Calculated properties

When the point defect Al_{i} (q = 0) in Al3 As4 Ga3 Sb2 (Pmm2) (24-atom cell, from the pure elements) is calculated with r²SCAN, the formation enthalpy is 3.01 eV.
When the (110) surface of Pt4Ni5 (C2/m) (6.7 Å film) is calculated with HSE, the calculated band gap is 0.00 eV.
When Au1 Mn1 O3(1 0 0) surface (P21/m) (4.4 Å film) is calculated with PET-OMat-S (machine-learned potential) (remark: not the ground state), the surface energy per unit area is 0.46 J/m^2.
When the (10-10) surface of LaRuZn (P-62m) (18.0 Å film) is calculated with r²SCAN, the surface energy per unit area is 1.06 J/m^2.
When AsP (C2/m) is calculated with mBEEF, the electronic density of states near the Fermi level (within about 0.2 eV) is 0.136 states/eV per atom.
When Co3 Rh2(1 0 1) surface (I4/mmm) (7.7 Å film) is calculated with GGA-PBEsol, the mean NN distance is 2.416 Å, the slab thickness between the outermost nuclei is 6.766 Å and the minimum interatomic distance is 2.330 Å.
When the point defect Zn_{Nb} in ζ-Nb2O5 (1 in 8) is calculated with GGA-PBEsol, the total spin moment per cell is 3 μ_B and the maximum atom-resolved spin moment is 0.953 μ_B.
When a sheet of Hf2 S8 Sn1 Zr1 (C2/m) (2 layers) is calculated with rVV10, the cleavage energy is 0.38 J/m^2.
We ran GGA-PBEsol on Cu1 Li2 Ta1 Te4 (P-42m) (remark: doubtful) and found that its electron effective mass m* is 0.83 m_0.
When a neutral Si vacancy in Fe6GeSi (P4/mmm) (32-atom cell, from the pure elements) is calculated with GGA-PBEsol, the formation enthalpy is 3.30 eV.
When PtAg3 (P-6m2) is calculated with PET-MAD-S 1.6 (machine-learned potential), the enthalpy of formation is -0.02 eV per atom.
We ran revTPSS on a sheet of Sb3 Sc1 Se4 Te2 (remark: doubtful) and found that its electron affinity (EA) is 4.79 eV.
When the point defect v_{Pt} (q = 0) (next to 8 Pt and 4 Zr) in Pt6 V1 Zr1 (P4/mmm) (32-atom cell, from the pure elements) is calculated with PET-OMat-S (machine-learned potential), the formation enthalpy is 1.85 eV.
We ran r²SCAN on the point defect Cu_{Pt} (q = 0) (next to 4 Cu and 8 Pt) in Cu1 Pt6 Zr1 (P4/mmm) (32-atom cell) and found that its average outward displacement of the defect's nearest neighbors is -0.025 Å and its maximum atomic displacement in the host lattice is 0.029 Å.
When H1 In1 O3 S1 (P-1) is calculated with LMBJ (remark: doubtful), the hole effective mass (harmonic mean over directions) is 2.689 m_0.
We ran r2SCAN+D3(BJ)-ATM on a neutral Sn interstitial in Mg3Ga2SnO8 (Cm) (28-atom cell, from the pure elements) and found that its formation enthalpy is 7.67 eV.
We ran r²SCAN on Mo5 Nb6 Rh1 (Immm) and found that its cell volume per atom is 16.5 A^3/atom.
We ran sX-LDA on Ac1 At3(0001) surface (P63/m) (4.9 Å film) and found that its calculated band gap is 3.81 eV.
When Be1 P2 Rb4(11-20) surface (R-3m) (11.5 Å film) is calculated with HSE, the calculated band gap is 1.00 eV.
When Y6BiO12 (R-3) is calculated with HSE (remark: doubtful: a reported test of magnetic order or of stability may not show what is said of it), the electronic density of states near the Fermi level (within about 0.4 eV) is 0.468 states/eV per atom.
We ran r²SCAN on In3 La3 Rh1 Si2 (P31m) and found that its electronic density of states near the Fermi level (within about 0.4 eV) is 0.397 states/eV per atom.
We ran r2SCAN+rVV10 on Ba3 Mg2(1 0 1) surface (P4/mmm) (16.8 Å film) and found that its surface energy per unit area is 0.55 J/m^2.
When Re6 Si1 Ta5 (Cmmm) is calculated with r²SCAN, the crystallographic density D_x is 17.99 g/cm3, the mean NN distance is 2.717 Å, the lattice parameter a is 4.472 Å, the b-axis lattice constant is 13.41 Å, the cell parameter along the c axis is 6.311 Å and the average distance between Ta and its 8 nearest neighbours is 2.739 Å.
We ran DFT-LDA on As2 Cs2 In2 O1 (C2/m) (remark: doubtful: it includes the strain energy of another functional's geometry) and found that its enthalpy of formation is -0.84 eV per atom.